- amorphous SiO2 with 4.1 OH per 100 Å² of surface, reaction O-[C3H9Si]* + Si2Cl6 → O-Si(SiCl3)Cl2* + [C3H9Si]Cl at a full inhibitor layer of (dimethylamino)trimethylsilane (bound by SiMe3(NMe2) + H* → SiC3H9* + C2H7N; 2.8 per nm²), 10 Pa gas pressure, 1.45 nm² cell: transition-state theory on r2SCAN+rVV10 (remark: not checked against measurements; an unconfirmed saddle; one patch of a glass that a learned potential made; the slab has a lower form; with estimated vibrations) log10(r_net / s⁻¹) per site at 250 °C, competing reactions neglected -18.1, log10(r_net / s⁻¹) per site at 400 °C, competing reactions neglected -14.4, log10(r_net / s⁻¹) per site at 550 °C, competing reactions neglected -12.1